Computed values

Compound  System  Method  Remark  Formation energy with Fermi level at valence band top (charge 0) [eV]  Formation energy with Fermi level at valence band top (charge -1) [eV]
In2Te5(I)  V_Te, Wyck. 4a, frac. coords. 0.49 0.27 0.74, most defect-favoring growth limit  r2SCAN+rVV10 with HSE06 band edges  further charges may be stable  0.90  1.86